the study of a defect in DD-RSH-CAM (with r²SCAN's lattice and size correction) gives the Ni interstitial (Niᵢ) in monoclinic gallium oxide a deepest defect level from the nearest band edge (DD-RSH-CAM) of 1.47 eV.
r²SCAN+rVV10 gives AgFeMo₂O₈ [C2/m, #12] a cell volume per atom of 14.4 Å³/atom.
DFT-r2SCAN predicts that delafossite YCuO2 [R-3m] has a shear modulus G of 37 GPa and an elastic modulus of 101 GPa.
DFT-r2SCAN predicts that IrSi₂₉N₄₀ [P1, #1] has an E_f of -1.17 eV/atom.
the study of adsorption in HSE06 (starting from r²SCAN's structures) gives the (0001) surface of Co2AlGe2 [P-3m1] an E_ads(H) from HSE06 of -0.122 eV, a CO adsorption energy (HSE06) of -0.98 eV and an atomic hydrogen adsorption energy minus CO adsorption energy with the HSE06 hybrid functional of 0.86 eV.
r²SCAN, against HSE06's band edges gives the Fe interstitial (Feᵢ) in La₆WO₁₂ [R3̄, #148] an E_C − E_D of 1.22 eV, an acceptor ionisation energy (E_A − E_V) of 3.35 eV and an ionization energy of the deepest defect level, measured from the nearer band edge of 2.23 eV.
DFT-r2SCAN gives Ca₅Si₂N₆ [C2/m, #12] a K_0 of 104 GPa.
DFT-r2SCAN gives K₅(CN₂)₃ [Im3̄m, #229] (remark: the magnetic order is undecided) a magnetic moment per atom of 0.07 μB per atom.
DFT-r2SCAN gives HfTi₂O₆ [C2/m, #12] an E_f of -3.42 eV/atom.
DFT-r2SCAN predicts that Tb₁₆FeP₁₅ [Im3̄m, #229] has an E_f of -1.70 eV/atom.
DFT-r2SCAN predicts that MgHf5N5 [C2/m] has a shear modulus G of 140 GPa and an elastic modulus of 348 GPa.
DFT-r2SCAN gives a neutral Cu vacancy in Sc4CuS2 [Cmcm] (Cu-rich) an energy of formation of 1.36 eV.